V_Al with 2 added H near the a-Al2O3/a-InGaZnO4 interface (1.8 Å into the a-Al2O3 from interface 1) was studied in r²SCAN (remark: one site in one model; shallow levels aren't counted), where its stable charge across the gap of amorphous InGaZnO4 equals -1 e. SiH2I adsorbed on F-precovered (16.3 nm⁻²) Si-terminated NbSi2(10-12) (lateral cell area: 1.53 nm²) was studied in rev-vdW-DF2 (remark: this method missed its lab check on clean surfaces; the surface itself rearranges; the layer rearranges into a higher form than its reference, and a lower one may exist; an adsorbed state may be short-lived; a bond is so stretched that an adsorbate may be little more than its pieces; the layer has a lower arrangement that the search missed; may include a further rebuilding of the surface; the clean surface was searched harder than the layer), where its change in adsorption energy from the clean surface (positive if weaker) equals 1.71 eV.